Calculated properties

formula & system & functional & remark & mean length of the stretching bonds [Å] \\
\hline
OH-terminated α-cristobalite SiO$_2$(101) with 4.9 single Si-OH groups per nm² & band of the B-O stretch of O bonded to B and Hf (mixed with the B-O stretch of OH bonded to B and Hf; B-O stretch of O bonded to B and Si; one mode per cell) at the reacting site after the step B-O-H* + HfCl4 → B-O-HfCl3* + HCl (earlier: BCl3 binds at O-H and loses Cl as HCl, then H2O replaces the grafted group's Cl with OH, releasing HCl (twice)), computational cell 1.6 nm² in area & DFT (PBEsol) & the product may have lower forms & 1.353 \\